DFT results

[HSE06] alpha-alumina [No. 167], Y dopant on an Al site next to a Mg dopant on an Al site, charge +2, spin 3/2, about C1 symmetry: net spin on all the Al atoms = -0.06 electrons, net spin on all the Mg atoms = 0.00 electrons, net spin on all the O atoms = 3.04 electrons, net spin on all the Y atoms = 0.02 electrons
[PBEsol on HSE06 geometries] wurtzite aluminum nitride [No. 186], Ti dopant on an Al site next to a Si dopant on an Al site, charge 0, spin 1, about C1 symmetry: net spin on all the Al atoms = 0.26 electrons, net spin on all the N atoms = 0.29 electrons, net spin on all the Si atoms = 0.02 electrons, net spin on all the Ti atoms = 1.43 electrons